Compound  Case  Method  Remark  Result
reaction Rh(EtCp)(CO)2* → Rh(cyclo[C(CHCH3)CHCHCHCH])(CO)2* + H* on Rh(111) precovered with 10.2 O per nm²  1.57 nm² cell  rev-vdW-DF2  the barrier may be far too high, as the path may not begin at the reactant's lowest pose  d(C–H) at the transition state for the bond being cleaved 1.76 Å; abs(ν_imag) at the TS, rigid slab 571 1/cm; net QTAIM charge on the adsorbate in the transition state 0.43 e; zero-point energy contribution to the forward activation barrier -0.20 eV
step from cyclo[C(CHO)CHCHCHCH]* and O* (initial state) to cyclo[C(CO)CHCHCHCH]* and OH* (final state) on the Ir(100) facet  -  rev-vdW-DF2  -  d(C–H) at the transition state for the bond being cleaved 1.43 Å; H–O distance in the transition state, forming bond 1.19 Å; abs(ν_imag) at the TS, rigid slab 1330 1/cm; net QTAIM charge on the adsorbate in the transition state -1.07 e; zero-point energy contribution to the forward activation barrier -0.13 eV